With r2SCAN+rVV10, we obtain for an I atom (bonded to 3 Ru of the surface) of reacted HI (split into I (on Ru) and H (on Ru)) on (2×2)-O/Ru(0001) (0.25 ML, hcp hollow) (coverage 0.99 per nm²) (remark: other products may be lower) an adsorbate–substrate bond distance d(I–Ru) of 2.74 angstrom and a perpendicular height above the outermost heavy atom of the adsorbate-free substrate of 1.2 angstrom.

Calculations on an I atom (bonded to 2 Ru of the surface; one of 3 alike) of reacted SiI4 (split into ISi (on Ru) and 3 × I (on Ru)) on clean RuAl(110) (coverage 1.00 per nm²) with r2SCAN+rVV10 (remark: other products may be lower) yield an adsorbate–substrate bond distance d(I–Ru) of 2.69 angstrom and a perpendicular height above the outermost heavy atom of the adsorbate-free substrate of 2.3 angstrom.